Computed values

formula	symmetry	case	functional	remark	⁹¹Zr isotropic hyperfine coupling constant [MHz]
hafnium zirconium oxide (HfZrO4)	Pc, #7	(Ta_Hf–V_O) defect complex, polar orthorhombic phase, Hf and Zr in alternate (001) planes, charge 0, spin 1/2, on the O site with 2 Hf and 2 Zr at a mean 2.19 Å, about C1 symmetry, nucleus: Zr with 6 O at 2.07 to 2.36 Å, 3.27 Å from the atom with the most spin	DD-PBE0 on HSE06 geometries	hardly checked against measurements for such a metal; the isotropic part is numerically unsure by about 3 MHz; the isotropic part lacks core polarization	13.2
monoclinic ZrO2	P21/c	Ge on Zr's site next to Hf on Zr's site, charge +1, spin 1/2, about C1 symmetry, nucleus: Zr with 7 O at 2.03 to 2.22 Å, 2.22 Å from the atom with the most spin	HSE06 hybrid DFT	the isotropic part is numerically unsure by about 3 MHz; the isotropic part lacks core polarization	9.18